First-principles data

* PdSnYb in P-62m: r²SCAN nearest neighbours (Pd–Sn) 2.79 Å, nearest neighbours (Yb–Pd) 3.02 Å
* CuGa4Y2Zn3 in P-4m2: r²SCAN nearest neighbours (Zn–Ga) 2.40 Å, nearest neighbours (Cu–Ga) 2.47 Å, nearest neighbours (Y–Ga) 3.13 Å
* CsCuF4 in I4/mcm: r²SCAN nearest neighbours (Cu–F) 1.75 Å, nearest neighbours (Cs–F) 3.01 Å
* BaRh2Si2 in P21/c: r²SCAN nearest neighbours (Rh–Si) 2.32 Å, nearest neighbours (Ba–Rh) 3.21 Å